Relaxed structures from a DFT study of an adlayer of NO on Al-terminated NiAl(100)

They can include metastable forms and reference structures, such as a clean host or a free molecule. Learned potentials proposed many of the starting structures, and made any amorphous part.

A slab (Al48NNi36O), relaxed in rev-vdW-DF2 with the first 48 atoms held:
86
Lattice="10.3862 0 0 -3.9947 9.5872 0 0 0 25" pbc="T T F"
Al 1.997 0.4 6
Al 5.992 1.198 6
Al -0.399 1.997 6
Al 3.595 2.796 6
Al 7.59 3.595 6
Al 1.198 4.394 6
Al 5.193 5.193 6
Al -1.198 5.992 6
Al 2.796 6.791 6
Al 6.791 7.59 6
Al 0.399 8.389 6
Al 4.394 9.188 6
Ni 0 0 7.44
Ni 3.995 0.799 7.44
Ni 7.989 1.598 7.44
Ni 1.598 2.397 7.44
Ni 5.593 3.196 7.44
Ni -0.799 3.995 7.44
Ni 3.196 4.794 7.44
Ni 7.19 5.593 7.44
Ni 0.799 6.392 7.44
Ni 4.794 7.19 7.44
Ni -1.598 7.989 7.44
Ni 2.397 8.788 7.44
Al 1.997 0.4 8.881
Al 5.992 1.198 8.881
Al -0.399 1.997 8.881
Al 3.595 2.796 8.881
Al 7.59 3.595 8.881
Al 1.198 4.394 8.881
Al 5.193 5.193 8.881
Al -1.198 5.992 8.881
Al 2.796 6.791 8.881
Al 6.791 7.59 8.881
Al 0.399 8.389 8.881
Al 4.394 9.188 8.881
Ni 0 0 10.321
Ni 3.995 0.799 10.321
Ni 7.989 1.598 10.321
Ni 1.598 2.397 10.321
Ni 5.593 3.196 10.321
Ni -0.799 3.995 10.321
Ni 3.196 4.794 10.321
Ni 7.19 5.593 10.321
Ni 0.799 6.392 10.321
Ni 4.794 7.19 10.321
Ni -1.598 7.989 10.321
Ni 2.397 8.788 10.321
Al -1.187 5.949 11.748
Al 0.444 8.395 11.748
Al 1.979 0.435 11.765
Al 5.969 1.179 11.784
Al -0.41 2.025 11.791
Al 3.591 2.765 11.781
Al 7.599 3.624 11.784
Al 1.208 4.369 11.792
Al 5.22 5.209 11.781
Al 2.823 6.791 11.792
Al 6.751 7.593 11.765
Al 4.364 9.187 11.791
Ni -1.57 7.971 12.952
Ni 10.338 0.032 13.24
Ni 7.926 1.64 13.219
Ni 5.604 3.188 13.231
Ni 3.256 4.753 13.191
Ni 0.801 6.39 13.228
Ni 3.936 0.711 13.34
Ni 7.25 5.68 13.34
Ni 1.571 2.359 13.371
Ni -0.766 4.031 13.365
Ni 4.817 7.23 13.37
Ni 2.376 8.743 13.365
Al 5.955 1.2 14.631
Al -0.467 1.99 14.646
Al 3.619 2.781 14.618
Al 7.574 3.628 14.631
Al 1.271 4.415 14.643
Al 5.217 5.177 14.618
Al -1.162 6.076 14.637
Al 2.804 6.716 14.643
Al 0.336 8.323 14.637
Al 4.374 9.253 14.646
Al 1.96 0.339 14.656
Al 6.831 7.647 14.655
O -0.916 7.534 15.848
N -2.233 8.411 15.789

A slab (Al48NNi36O), relaxed in rev-vdW-DF2 with the first 48 atoms held:
86
Lattice="10.3862 0 0 -3.9947 9.5872 0 0 0 25" pbc="T T F"
Al 1.997 0.4 6
Al 5.992 1.198 6
Al -0.399 1.997 6
Al 3.595 2.796 6
Al 7.59 3.595 6
Al 1.198 4.394 6
Al 5.193 5.193 6
Al -1.198 5.992 6
Al 2.796 6.791 6
Al 6.791 7.59 6
Al 0.399 8.389 6
Al 4.394 9.188 6
Ni 0 0 7.44
Ni 3.995 0.799 7.44
Ni 7.989 1.598 7.44
Ni 1.598 2.397 7.44
Ni 5.593 3.196 7.44
Ni -0.799 3.995 7.44
Ni 3.196 4.794 7.44
Ni 7.19 5.593 7.44
Ni 0.799 6.392 7.44
Ni 4.794 7.19 7.44
Ni -1.598 7.989 7.44
Ni 2.397 8.788 7.44
Al 1.997 0.4 8.881
Al 5.992 1.198 8.881
Al -0.399 1.997 8.881
Al 3.595 2.796 8.881
Al 7.59 3.595 8.881
Al 1.198 4.394 8.881
Al 5.193 5.193 8.881
Al -1.198 5.992 8.881
Al 2.796 6.791 8.881
Al 6.791 7.59 8.881
Al 0.399 8.389 8.881
Al 4.394 9.188 8.881
Ni 0 0 10.321
Ni 3.995 0.799 10.321
Ni 7.989 1.598 10.321
Ni 1.598 2.397 10.321
Ni 5.593 3.196 10.321
Ni -0.799 3.995 10.321
Ni 3.196 4.794 10.321
Ni 7.19 5.593 10.321
Ni 0.799 6.392 10.321
Ni 4.794 7.19 10.321
Ni -1.598 7.989 10.321
Ni 2.397 8.788 10.321
Al 2.003 0.39 11.767
Al 6.016 1.202 11.772
Al -0.4 1.989 11.76
Al 3.606 2.794 11.767
Al 7.555 3.583 11.762
Al 1.206 4.398 11.76
Al 5.173 5.189 11.772
Al -1.2 6.029 11.762
Al 2.787 6.771 11.772
Al 6.786 7.61 11.772
Al 0.405 8.366 11.772
Al 4.409 9.203 11.772
Ni -0.844 4.025 13.099
Ni 4.04 0.769 13.191
Ni 1.6 2.395 13.188
Ni 7.151 5.619 13.221
Ni 4.769 7.207 13.192
Ni 2.421 8.772 13.219
Ni 0.042 0.01 13.327
Ni 8.053 1.596 13.325
Ni 5.546 3.212 13.297
Ni 3.204 4.751 13.327
Ni 0.825 6.334 13.325
Ni -1.631 8.026 13.297
Al 2.064 0.434 14.647
Al 6.009 1.167 14.61
Al -0.333 2.016 14.618
Al 3.589 2.722 14.647
Al 7.516 3.563 14.607
Al 1.207 4.326 14.618
Al 5.189 5.241 14.64
Al -1.197 6.073 14.607
Al 2.808 6.796 14.639
Al 6.745 7.575 14.64
Al 0.435 8.385 14.61
Al 4.393 9.175 14.639
N -1.28 4.316 15.27
O -0.063 3.504 15.811

A slab (Al48NNi36O), relaxed in rev-vdW-DF2 with the first 48 atoms held:
86
Lattice="10.3862 0 0 -3.9947 9.5872 0 0 0 25" pbc="T T F"
Al 1.997 0.4 6
Al 5.992 1.198 6
Al -0.399 1.997 6
Al 3.595 2.796 6
Al 7.59 3.595 6
Al 1.198 4.394 6
Al 5.193 5.193 6
Al -1.198 5.992 6
Al 2.796 6.791 6
Al 6.791 7.59 6
Al 0.399 8.389 6
Al 4.394 9.188 6
Ni 0 0 7.44
Ni 3.995 0.799 7.44
Ni 7.989 1.598 7.44
Ni 1.598 2.397 7.44
Ni 5.593 3.196 7.44
Ni -0.799 3.995 7.44
Ni 3.196 4.794 7.44
Ni 7.19 5.593 7.44
Ni 0.799 6.392 7.44
Ni 4.794 7.19 7.44
Ni -1.598 7.989 7.44
Ni 2.397 8.788 7.44
Al 1.997 0.4 8.881
Al 5.992 1.198 8.881
Al -0.399 1.997 8.881
Al 3.595 2.796 8.881
Al 7.59 3.595 8.881
Al 1.198 4.394 8.881
Al 5.193 5.193 8.881
Al -1.198 5.992 8.881
Al 2.796 6.791 8.881
Al 6.791 7.59 8.881
Al 0.399 8.389 8.881
Al 4.394 9.188 8.881
Ni 0 0 10.321
Ni 3.995 0.799 10.321
Ni 7.989 1.598 10.321
Ni 1.598 2.397 10.321
Ni 5.593 3.196 10.321
Ni -0.799 3.995 10.321
Ni 3.196 4.794 10.321
Ni 7.19 5.593 10.321
Ni 0.799 6.392 10.321
Ni 4.794 7.19 10.321
Ni -1.598 7.989 10.321
Ni 2.397 8.788 10.321
Al 6.004 1.155 11.748
Al 7.634 3.601 11.748
Al 2.025 0.416 11.781
Al -0.373 1.998 11.792
Al 3.556 2.8 11.765
Al 1.168 4.394 11.791
Al 5.175 5.228 11.765
Al -1.222 5.973 11.784
Al 2.785 6.819 11.791
Al 6.787 7.558 11.781
Al 0.408 8.417 11.784
Al 4.404 9.163 11.792
Ni 5.62 3.177 12.953
Ni 7.992 1.596 13.229
Ni 3.147 4.826 13.241
Ni 0.736 6.434 13.219
Ni -1.586 7.982 13.232
Ni -3.935 9.548 13.19
Ni 4.054 0.887 13.34
Ni 7.132 5.504 13.34
Ni 1.622 2.436 13.37
Ni -0.821 3.949 13.365
Ni 4.767 7.153 13.371
Ni 2.431 8.826 13.364
Al 2.021 0.384 14.618
Al 6.028 1.282 14.637
Al -0.391 1.922 14.643
Al 7.526 3.529 14.637
Al 1.178 4.459 14.646
Al -1.235 5.994 14.63
Al 2.728 6.785 14.646
Al 6.815 7.574 14.618
Al 0.384 8.422 14.63
Al 4.467 9.209 14.643
Al 3.636 2.854 14.656
Al 5.155 5.133 14.656
O 6.275 2.74 15.847
N 4.957 3.618 15.79

A slab (Al48N3Ni36O3), relaxed in rev-vdW-DF2 with the first 48 atoms held:
90
Lattice="10.3862 0 0 -3.9947 9.5872 0 0 0 25" pbc="T T F"
Al 1.997 0.4 6
Al 5.992 1.198 6
Al -0.399 1.997 6
Al 3.595 2.796 6
Al 7.59 3.595 6
Al 1.198 4.394 6
Al 5.193 5.193 6
Al -1.198 5.992 6
Al 2.796 6.791 6
Al 6.791 7.59 6
Al 0.399 8.389 6
Al 4.394 9.188 6
Ni 0 0 7.44
Ni 3.995 0.799 7.44
Ni 7.989 1.598 7.44
Ni 1.598 2.397 7.44
Ni 5.593 3.196 7.44
Ni -0.799 3.995 7.44
Ni 3.196 4.794 7.44
Ni 7.19 5.593 7.44
Ni 0.799 6.392 7.44
Ni 4.794 7.19 7.44
Ni -1.598 7.989 7.44
Ni 2.397 8.788 7.44
Al 1.997 0.4 8.881
Al 5.992 1.198 8.881
Al -0.399 1.997 8.881
Al 3.595 2.796 8.881
Al 7.59 3.595 8.881
Al 1.198 4.394 8.881
Al 5.193 5.193 8.881
Al -1.198 5.992 8.881
Al 2.796 6.791 8.881
Al 6.791 7.59 8.881
Al 0.399 8.389 8.881
Al 4.394 9.188 8.881
Ni 0 0 10.321
Ni 3.995 0.799 10.321
Ni 7.989 1.598 10.321
Ni 1.598 2.397 10.321
Ni 5.593 3.196 10.321
Ni -0.799 3.995 10.321
Ni 3.196 4.794 10.321
Ni 7.19 5.593 10.321
Ni 0.799 6.392 10.321
Ni 4.794 7.19 10.321
Ni -1.598 7.989 10.321
Ni 2.397 8.788 10.321
Al 1.974 0.373 11.749
Al -0.415 1.966 11.749
Al 6.031 1.214 11.776
Al 3.605 2.816 11.775
Al 7.533 3.573 11.779
Al 1.213 4.411 11.775
Al 5.211 5.179 11.763
Al -1.199 6.033 11.776
Al 2.777 6.802 11.763
Al 6.811 7.62 11.777
Al 0.401 8.328 11.779
Al 4.414 9.217 11.777
Ni 3.993 0.771 12.966
Ni -0.824 3.982 12.967
Ni 3.223 4.834 13.133
Ni 1.593 2.391 13.211
Ni 7.179 5.629 13.217
Ni 4.813 7.219 13.169
Ni 2.435 8.792 13.217
Ni 0.023 0.034 13.32
Ni 7.987 1.619 13.396
Ni -1.576 7.995 13.396
Ni 5.529 3.114 13.455
Ni 0.747 6.301 13.455
Al 2.047 0.436 14.616
Al -0.385 2.057 14.617
Al 5.284 5.198 14.613
Al 2.765 6.878 14.613
Al 6.753 7.597 14.641
Al 4.416 9.155 14.641
Al 5.952 1.125 14.694
Al 7.589 3.61 14.652
Al -1.251 5.928 14.694
Al 0.413 8.395 14.652
Al 3.52 2.714 14.765
Al 1.151 4.294 14.765
N 3.514 5.272 15.218
N 4.607 0.323 15.766
O 3.288 1.165 15.847
O -0.19 3.484 15.848
O 2.743 4.116 15.82
N -1.475 4.376 15.765

A slab (Al48N3Ni36O3), relaxed in rev-vdW-DF2 with the first 48 atoms held:
90
Lattice="10.3862 0 0 -3.9947 9.5872 0 0 0 25" pbc="T T F"
Al 1.997 0.4 6
Al 5.992 1.198 6
Al -0.399 1.997 6
Al 3.595 2.796 6
Al 7.59 3.595 6
Al 1.198 4.394 6
Al 5.193 5.193 6
Al -1.198 5.992 6
Al 2.796 6.791 6
Al 6.791 7.59 6
Al 0.399 8.389 6
Al 4.394 9.188 6
Ni 0 0 7.44
Ni 3.995 0.799 7.44
Ni 7.989 1.598 7.44
Ni 1.598 2.397 7.44
Ni 5.593 3.196 7.44
Ni -0.799 3.995 7.44
Ni 3.196 4.794 7.44
Ni 7.19 5.593 7.44
Ni 0.799 6.392 7.44
Ni 4.794 7.19 7.44
Ni -1.598 7.989 7.44
Ni 2.397 8.788 7.44
Al 1.997 0.4 8.881
Al 5.992 1.198 8.881
Al -0.399 1.997 8.881
Al 3.595 2.796 8.881
Al 7.59 3.595 8.881
Al 1.198 4.394 8.881
Al 5.193 5.193 8.881
Al -1.198 5.992 8.881
Al 2.796 6.791 8.881
Al 6.791 7.59 8.881
Al 0.399 8.389 8.881
Al 4.394 9.188 8.881
Ni 0 0 10.321
Ni 3.995 0.799 10.321
Ni 7.989 1.598 10.321
Ni 1.598 2.397 10.321
Ni 5.593 3.196 10.321
Ni -0.799 3.995 10.321
Ni 3.196 4.794 10.321
Ni 7.19 5.593 10.321
Ni 0.799 6.392 10.321
Ni 4.794 7.19 10.321
Ni -1.598 7.989 10.321
Ni 2.397 8.788 10.321
Al 1.969 0.384 11.727
Al 3.595 2.818 11.75
Al 6.029 1.201 11.767
Al -0.422 1.995 11.764
Al 7.538 3.567 11.772
Al 1.186 4.403 11.786
Al 5.213 5.176 11.752
Al -1.192 6.033 11.767
Al 2.788 6.797 11.754
Al 6.813 7.616 11.763
Al 0.414 8.339 11.764
Al 4.418 9.207 11.768
Ni 3.98 0.783 12.955
Ni -0.886 4.031 13.099
Ni 3.225 4.822 13.122
Ni 1.61 2.386 13.193
Ni 7.181 5.639 13.204
Ni 4.832 7.203 13.156
Ni 2.444 8.775 13.214
Ni 0.032 0.016 13.292
Ni -1.573 8.051 13.332
Ni 7.987 1.55 13.378
Ni 5.473 3.09 13.409
Ni 0.817 6.332 13.412
Al 2.049 0.437 14.61
Al -0.361 2.009 14.595
Al 7.495 3.531 14.596
Al 5.29 5.191 14.587
Al -1.215 6.055 14.639
Al 2.803 6.873 14.617
Al 6.769 7.596 14.64
Al 0.426 8.406 14.625
Al 4.432 9.127 14.647
Al 5.945 1.104 14.676
Al 1.213 4.297 14.729
Al 3.521 2.694 14.766
N 3.534 5.261 15.231
N -1.323 4.292 15.285
N 4.616 0.305 15.779
O -0.141 3.465 15.812
O 2.768 4.1 15.831
O 3.29 1.149 15.851

A slab (Al48N3Ni36O3), relaxed in rev-vdW-DF2 with the first 48 atoms held:
90
Lattice="10.3862 0 0 -3.9947 9.5872 0 0 0 25" pbc="T T F"
Al 1.997 0.4 6
Al 5.992 1.198 6
Al -0.399 1.997 6
Al 3.595 2.796 6
Al 7.59 3.595 6
Al 1.198 4.394 6
Al 5.193 5.193 6
Al -1.198 5.992 6
Al 2.796 6.791 6
Al 6.791 7.59 6
Al 0.399 8.389 6
Al 4.394 9.188 6
Ni 0 0 7.44
Ni 3.995 0.799 7.44
Ni 7.989 1.598 7.44
Ni 1.598 2.397 7.44
Ni 5.593 3.196 7.44
Ni -0.799 3.995 7.44
Ni 3.196 4.794 7.44
Ni 7.19 5.593 7.44
Ni 0.799 6.392 7.44
Ni 4.794 7.19 7.44
Ni -1.598 7.989 7.44
Ni 2.397 8.788 7.44
Al 1.997 0.4 8.881
Al 5.992 1.198 8.881
Al -0.399 1.997 8.881
Al 3.595 2.796 8.881
Al 7.59 3.595 8.881
Al 1.198 4.394 8.881
Al 5.193 5.193 8.881
Al -1.198 5.992 8.881
Al 2.796 6.791 8.881
Al 6.791 7.59 8.881
Al 0.399 8.389 8.881
Al 4.394 9.188 8.881
Ni 0 0 10.321
Ni 3.995 0.799 10.321
Ni 7.989 1.598 10.321
Ni 1.598 2.397 10.321
Ni 5.593 3.196 10.321
Ni -0.799 3.995 10.321
Ni 3.196 4.794 10.321
Ni 7.19 5.593 10.321
Ni 0.799 6.392 10.321
Ni 4.794 7.19 10.321
Ni -1.598 7.989 10.321
Ni 2.397 8.788 10.321
Al -0.426 2.047 11.743
Al 1.142 4.4 11.743
Al 2.782 6.807 11.736
Al 4.373 9.194 11.736
Al 2.031 0.392 11.754
Al 6.027 1.22 11.787
Al 3.616 2.768 11.754
Al 7.573 3.61 11.825
Al 5.23 5.178 11.761
Al -1.218 6.002 11.825
Al 6.819 7.562 11.761
Al 0.394 8.348 11.787
Ni 0 0.036 12.962
Ni 3.162 4.78 12.962
Ni 4.05 0.762 13.123
Ni 1.604 2.393 13.188
Ni 4.803 7.184 13.174
Ni 8.07 1.554 13.329
Ni 0.87 6.334 13.329
Ni 2.46 8.747 13.277
Ni 5.453 3.245 13.407
Ni -0.818 4.007 13.362
Ni 7.119 5.64 13.398
Ni -1.697 8.1 13.407
Al 6.059 1.257 14.618
Al -0.349 1.968 14.616
Al 7.553 3.595 14.636
Al 1.245 4.359 14.616
Al -1.212 6.026 14.636
Al 2.848 6.77 14.621
Al 0.371 8.304 14.618
Al 4.434 9.148 14.621
Al 5.101 5.227 14.678
Al 6.724 7.662 14.679
Al 1.907 0.492 14.759
Al 3.475 2.844 14.76
N 4.476 0.478 15.254
O 3.296 1.264 15.819
N 3.572 5.461 15.778
N 5.92 8.983 15.778
O 0.363 0.72 15.851
O 2.67 4.182 15.851

A slab (Al48N4Ni36O4), relaxed in rev-vdW-DF2 with the first 48 atoms held:
92
Lattice="10.3862 0 0 -3.9947 9.5872 0 0 0 25" pbc="T T F"
Al 1.997 0.4 6
Al 5.992 1.198 6
Al -0.399 1.997 6
Al 3.595 2.796 6
Al 7.59 3.595 6
Al 1.198 4.394 6
Al 5.193 5.193 6
Al -1.198 5.992 6
Al 2.796 6.791 6
Al 6.791 7.59 6
Al 0.399 8.389 6
Al 4.394 9.188 6
Ni 0 0 7.44
Ni 3.995 0.799 7.44
Ni 7.989 1.598 7.44
Ni 1.598 2.397 7.44
Ni 5.593 3.196 7.44
Ni -0.799 3.995 7.44
Ni 3.196 4.794 7.44
Ni 7.19 5.593 7.44
Ni 0.799 6.392 7.44
Ni 4.794 7.19 7.44
Ni -1.598 7.989 7.44
Ni 2.397 8.788 7.44
Al 1.997 0.4 8.881
Al 5.992 1.198 8.881
Al -0.399 1.997 8.881
Al 3.595 2.796 8.881
Al 7.59 3.595 8.881
Al 1.198 4.394 8.881
Al 5.193 5.193 8.881
Al -1.198 5.992 8.881
Al 2.796 6.791 8.881
Al 6.791 7.59 8.881
Al 0.399 8.389 8.881
Al 4.394 9.188 8.881
Ni 0 0 10.321
Ni 3.995 0.799 10.321
Ni 7.989 1.598 10.321
Ni 1.598 2.397 10.321
Ni 5.593 3.196 10.321
Ni -0.799 3.995 10.321
Ni 3.196 4.794 10.321
Ni 7.19 5.593 10.321
Ni 0.799 6.392 10.321
Ni 4.794 7.19 10.321
Ni -1.598 7.989 10.321
Ni 2.397 8.788 10.321
Al 3.614 2.764 11.74
Al 1.162 4.399 11.74
Al 5.203 5.177 11.725
Al 2.777 6.794 11.725
Al 6.813 7.582 11.73
Al 4.378 9.205 11.73
Al 2.006 0.408 11.76
Al 6.039 1.212 11.768
Al -0.395 2.009 11.76
Al 7.547 3.585 11.764
Al -1.203 6.041 11.768
Al 0.407 8.345 11.764
Ni 3.181 4.771 12.97
Ni 4.068 0.756 13.096
Ni -0.867 4.046 13.096
Ni 4.788 7.182 13.13
Ni 6.37 9.555 13.092
Ni 1.62 2.43 13.189
Ni 7.112 5.606 13.229
Ni 2.44 8.721 13.229
Ni 8.12 1.619 13.345
Ni -1.628 8.118 13.345
Ni 5.461 3.236 13.381
Ni 0.886 6.286 13.381
Al 6.074 1.236 14.567
Al 7.513 3.585 14.59
Al 5.136 5.246 14.616
Al -1.195 6.082 14.567
Al 2.867 6.759 14.615
Al 6.798 7.53 14.577
Al 0.42 8.315 14.59
Al 4.337 9.171 14.577
Al 1.999 0.511 14.712
Al -0.297 2.042 14.712
Al 3.525 2.85 14.756
Al 1.274 4.35 14.755
N 4.511 0.475 15.268
N -1.297 4.347 15.268
N 6.064 9.097 15.284
O 0.452 0.678 15.827
O 3.344 1.275 15.824
O -0.109 3.576 15.824
N 3.645 5.468 15.761
O 2.787 4.181 15.882

A slab (Al48N4Ni36O4), relaxed in rev-vdW-DF2 with the first 48 atoms held:
92
Lattice="10.3862 0 0 -3.9947 9.5872 0 0 0 25" pbc="T T F"
Al 1.997 0.4 6
Al 5.992 1.198 6
Al -0.399 1.997 6
Al 3.595 2.796 6
Al 7.59 3.595 6
Al 1.198 4.394 6
Al 5.193 5.193 6
Al -1.198 5.992 6
Al 2.796 6.791 6
Al 6.791 7.59 6
Al 0.399 8.389 6
Al 4.394 9.188 6
Ni 0 0 7.44
Ni 3.995 0.799 7.44
Ni 7.989 1.598 7.44
Ni 1.598 2.397 7.44
Ni 5.593 3.196 7.44
Ni -0.799 3.995 7.44
Ni 3.196 4.794 7.44
Ni 7.19 5.593 7.44
Ni 0.799 6.392 7.44
Ni 4.794 7.19 7.44
Ni -1.598 7.989 7.44
Ni 2.397 8.788 7.44
Al 1.997 0.4 8.881
Al 5.992 1.198 8.881
Al -0.399 1.997 8.881
Al 3.595 2.796 8.881
Al 7.59 3.595 8.881
Al 1.198 4.394 8.881
Al 5.193 5.193 8.881
Al -1.198 5.992 8.881
Al 2.796 6.791 8.881
Al 6.791 7.59 8.881
Al 0.399 8.389 8.881
Al 4.394 9.188 8.881
Ni 0 0 10.321
Ni 3.995 0.799 10.321
Ni 7.989 1.598 10.321
Ni 1.598 2.397 10.321
Ni 5.593 3.196 10.321
Ni -0.799 3.995 10.321
Ni 3.196 4.794 10.321
Ni 7.19 5.593 10.321
Ni 0.799 6.392 10.321
Ni 4.794 7.19 10.321
Ni -1.598 7.989 10.321
Ni 2.397 8.788 10.321
Al -0.395 1.984 11.749
Al 1.186 4.407 11.722
Al 5.205 5.176 11.734
Al 2.769 6.794 11.73
Al 6.813 7.582 11.738
Al 4.372 9.212 11.737
Al 2.009 0.401 11.782
Al 6.042 1.224 11.777
Al 3.623 2.763 11.762
Al 7.545 3.593 11.771
Al -1.209 6.039 11.777
Al 0.396 8.339 11.769
Ni -0.809 4.008 12.988
Ni 3.183 4.777 12.98
Ni 4.087 0.741 13.107
Ni 4.775 7.188 13.132
Ni 6.359 9.549 13.105
Ni 1.598 2.452 13.199
Ni 7.118 5.609 13.245
Ni 2.419 8.722 13.225
Ni 8.112 1.686 13.374
Ni 5.511 3.254 13.42
Ni 0.831 6.266 13.405
Ni -1.626 8.065 13.379
Al 6.077 1.259 14.592
Al 7.594 3.65 14.642
Al 5.139 5.257 14.635
Al -1.221 5.984 14.617
Al 2.841 6.765 14.607
Al 6.79 7.527 14.601
Al 0.399 8.302 14.612
Al 4.312 9.193 14.569
Al 1.983 0.513 14.705
Al -0.32 2.094 14.742
Al 3.519 2.865 14.753
Al 1.225 4.353 14.791
N 4.502 0.479 15.248
N 6.053 9.119 15.243
N -1.421 4.437 15.672
N 3.621 5.471 15.738
O 0.432 0.696 15.813
O 3.333 1.28 15.806
O -0.142 3.599 15.873
O 2.768 4.189 15.882

A slab (Al48N4Ni36O4), relaxed in rev-vdW-DF2 with the first 48 atoms held:
92
Lattice="10.3862 0 0 -3.9947 9.5872 0 0 0 25" pbc="T T F"
Al 1.997 0.4 6
Al 5.992 1.198 6
Al -0.399 1.997 6
Al 3.595 2.796 6
Al 7.59 3.595 6
Al 1.198 4.394 6
Al 5.193 5.193 6
Al -1.198 5.992 6
Al 2.796 6.791 6
Al 6.791 7.59 6
Al 0.399 8.389 6
Al 4.394 9.188 6
Ni 0 0 7.44
Ni 3.995 0.799 7.44
Ni 7.989 1.598 7.44
Ni 1.598 2.397 7.44
Ni 5.593 3.196 7.44
Ni -0.799 3.995 7.44
Ni 3.196 4.794 7.44
Ni 7.19 5.593 7.44
Ni 0.799 6.392 7.44
Ni 4.794 7.19 7.44
Ni -1.598 7.989 7.44
Ni 2.397 8.788 7.44
Al 1.997 0.4 8.881
Al 5.992 1.198 8.881
Al -0.399 1.997 8.881
Al 3.595 2.796 8.881
Al 7.59 3.595 8.881
Al 1.198 4.394 8.881
Al 5.193 5.193 8.881
Al -1.198 5.992 8.881
Al 2.796 6.791 8.881
Al 6.791 7.59 8.881
Al 0.399 8.389 8.881
Al 4.394 9.188 8.881
Ni 0 0 10.321
Ni 3.995 0.799 10.321
Ni 7.989 1.598 10.321
Ni 1.598 2.397 10.321
Ni 5.593 3.196 10.321
Ni -0.799 3.995 10.321
Ni 3.196 4.794 10.321
Ni 7.19 5.593 10.321
Ni 0.799 6.392 10.321
Ni 4.794 7.19 10.321
Ni -1.598 7.989 10.321
Ni 2.397 8.788 10.321
Al 6.029 1.207 11.746
Al -0.379 2 11.746
Al 3.59 2.806 11.732
Al 7.562 3.595 11.742
Al 5.168 5.191 11.739
Al 6.773 7.586 11.73
Al 4.383 9.185 11.741
Al 2.007 0.417 11.757
Al 1.203 4.396 11.761
Al -1.19 6.004 11.763
Al 2.779 6.769 11.765
Al 0.422 8.365 11.762
Ni 10.378 -0.001 13.103
Ni 4.042 0.82 13.11
Ni -0.826 3.986 13.073
Ni -1.641 8.002 13.079
Ni 1.622 2.346 13.235
Ni 5.544 3.254 13.238
Ni 7.136 5.632 13.176
Ni 4.782 7.165 13.168
Ni 2.413 8.746 13.214
Ni 8.121 1.61 13.306
Ni 3.178 4.778 13.255
Ni 0.831 6.383 13.396
Al 6.14 1.291 14.524
Al 3.6 2.828 14.591
Al 7.513 3.618 14.567
Al 1.186 4.348 14.595
Al 5.174 5.225 14.639
Al -1.211 6.046 14.64
Al 4.325 9.15 14.572
Al -0.334 2.035 14.727
Al 2.852 6.77 14.664
Al 6.826 7.462 14.715
Al 0.438 8.381 14.689
Al 2.005 0.625 15.005
N -1.438 8.405 15.043
N 6.108 9.137 15.141
N 4.535 0.623 15.173
N -1.261 4.286 15.23
O -0.057 3.568 15.833
O -2.064 7.247 15.837
O 0.366 0.72 15.91
O 3.432 1.495 15.909

A slab (Al48N4Ni36O4), relaxed in rev-vdW-DF2 with the first 48 atoms held:
92
Lattice="10.3862 0 0 -3.9947 9.5872 0 0 0 25" pbc="T T F"
Al 1.997 0.4 6
Al 5.992 1.198 6
Al -0.399 1.997 6
Al 3.595 2.796 6
Al 7.59 3.595 6
Al 1.198 4.394 6
Al 5.193 5.193 6
Al -1.198 5.992 6
Al 2.796 6.791 6
Al 6.791 7.59 6
Al 0.399 8.389 6
Al 4.394 9.188 6
Ni 0 0 7.44
Ni 3.995 0.799 7.44
Ni 7.989 1.598 7.44
Ni 1.598 2.397 7.44
Ni 5.593 3.196 7.44
Ni -0.799 3.995 7.44
Ni 3.196 4.794 7.44
Ni 7.19 5.593 7.44
Ni 0.799 6.392 7.44
Ni 4.794 7.19 7.44
Ni -1.598 7.989 7.44
Ni 2.397 8.788 7.44
Al 1.997 0.4 8.881
Al 5.992 1.198 8.881
Al -0.399 1.997 8.881
Al 3.595 2.796 8.881
Al 7.59 3.595 8.881
Al 1.198 4.394 8.881
Al 5.193 5.193 8.881
Al -1.198 5.992 8.881
Al 2.796 6.791 8.881
Al 6.791 7.59 8.881
Al 0.399 8.389 8.881
Al 4.394 9.188 8.881
Ni 0 0 10.321
Ni 3.995 0.799 10.321
Ni 7.989 1.598 10.321
Ni 1.598 2.397 10.321
Ni 5.593 3.196 10.321
Ni -0.799 3.995 10.321
Ni 3.196 4.794 10.321
Ni 7.19 5.593 10.321
Ni 0.799 6.392 10.321
Ni 4.794 7.19 10.321
Ni -1.598 7.989 10.321
Ni 2.397 8.788 10.321
Al -0.428 1.998 11.734
Al 2.783 6.863 11.747
Al 6.827 7.55 11.74
Al 4.299 9.181 11.75
Al 6.018 1.179 11.762
Al 3.495 2.816 11.787
Al 7.595 3.553 11.769
Al 1.222 4.388 11.812
Al 5.221 5.189 11.753
Al -1.152 6.054 11.786
Al 0.437 8.412 11.75
Al 2.059 0.249 11.952
Ni 6.267 9.546 12.943
Ni 7.288 5.47 13.046
Ni 5.493 3.196 13.085
Ni 3.249 4.942 13.086
Ni 4.832 7.186 13.144
Ni 4.081 0.947 13.192
Ni 8.021 1.581 13.183
Ni 1.455 2.271 13.192
Ni -0.736 3.992 13.156
Ni 0.901 6.417 13.332
Ni 2.223 8.905 13.523
Ni -2.428 7.826 13.893
Al -0.097 8.461 14.367
Al -1.166 6.018 14.54
Al 2.893 6.868 14.564
Al 4.452 9.08 14.597
Al 1.39 4.46 14.772
Al 6.2 1.263 14.864
N 4.762 2.395 14.928
Al 6.242 6.556 14.924
Al 7.39 4.008 15.014
Al 4.441 4.282 15.127
N 1.181 1.684 15.218
Al 2.92 2.179 15.158
N 7.749 2.205 15.24
N -0.385 3.875 15.202
Al -3.172 9.469 15.219
Al -0.752 2.009 15.319
O 5.971 4.966 15.841
O 9.523 0.196 15.884
O 2.79 3.893 15.851
O -1.442 4.78 15.873
